Calculated properties

a-InGaZnO4 (cooling rate 3 K/ps), O atom (bonded to 2 In and 1 Zn at 1.89 to 2.06 Å) (the higher in coupling of 2 such), no defects, quench #3 / HSE06 on r²SCAN geometries (remark: such values missed their lab check; a learned potential made the glass) / quadrupole coupling C_Q of ¹⁷O 5.84 MHz